[HISS] BaPt2P2 [I4/mmm]: electronic DOS in a window of about ±0.4 eV centered on the Fermi energy = 0.264 states/eV per atom
[LDA] NbW₅CN₅ [Pm]: electronic DOS in a window of about ±0.4 eV centered on the Fermi energy = 0.415 states/eV per atom
[HSE06] HfMoAs [P31m], Ga substituting for As (9-fold site), 1 in 9: electronic DOS in a window of about ±0.4 eV centered on the Fermi energy = 0.428 states/eV per atom
[HSE06] Rh₃Co₃Al₂ [Pm]: electronic DOS in a window of about ±0.4 eV centered on the Fermi energy = 0.260 states/eV per atom, spin polarization around the Fermi energy = -14.21 %, largest atomic spin magnetic moment = 2.355 μB
[r2SCAN] Y₈C₃N [R3̄m]: electronic DOS in a window of about ±0.4 eV centered on the Fermi energy = 0.690 states/eV per atom
[optB88-vdW] Hf₂TaS₃Se₃ [P3m1], V_Se[0] (site 3 of 3), simulation box of 36 atoms: electronic DOS in a window of about ±0.4 eV centered on the Fermi energy = 0.400 states/eV per atom
[r2SCAN] MoSi₂O₆ [C2/c], Si_Mo[0], simulation box of 36 atoms: electronic DOS in a window of about ±0.4 eV centered on the Fermi energy = 0.184 states/eV per atom
[SOGGA] FeRhCo2 [I-4m2], Mn substituting for Rh, 1 in 8: electronic DOS in a window of about ±0.4 eV centered on the Fermi energy = 1.390 states/eV per atom, spin polarization around the Fermi energy = -25.68 %, cell spin magnetic moment = 55.85 μB, largest atomic spin magnetic moment = 3.133 μB
[PBEsol] Li₂Tl [Cmcm]: electronic DOS in a window of about ±0.4 eV centered on the Fermi energy = 0.290 states/eV per atom
[r2SCAN] Al2C [P-3m1], Cd substituting for Al, 1 in 18: electronic DOS in a window of about ±0.4 eV centered on the Fermi energy = 0.170 states/eV per atom
[r2SCAN] Ti₅Si₃O [P6₃/mcm], V_Si[0], simulation box of 36 atoms: electronic DOS in a window of about ±0.4 eV centered on the Fermi energy = 0.575 states/eV per atom
[r2SCAN] Ti4CoAg [P4/mmm], neutral Ag-on-Co antisite, 24-atom cell: electronic DOS in a window of about ±0.4 eV centered on the Fermi energy = 0.629 states/eV per atom, spin polarization around the Fermi energy = 5.39 %, largest atomic spin magnetic moment = 1.366 μB